When the band of the O-H stretch of hydrogen-bonded OH bonded to Si (the higher in wavenumber of 2 such; one mode per cell) at the reacting site after the step Hf-O-H* + AlMe3 → Hf-O-AlMe2* + CH4 (earlier: HfCl4 binds at O-H and loses Cl as HCl, then H2O replaces the grafted group's Cl with OH, releasing HCl (three times)) on hydroxylated α-cristobalite SiO₂(101) (single silanols, 4.9 OH/nm²) (1.6 nm² cell) is calculated with r²SCAN+rVV10 (remark: such values missed their lab check in r2SCAN+rVV10; the product may have lower forms), the harmonic wavenumber is 3535 1/cm and the harmonic frequency with H replaced by D is 2579 1/cm.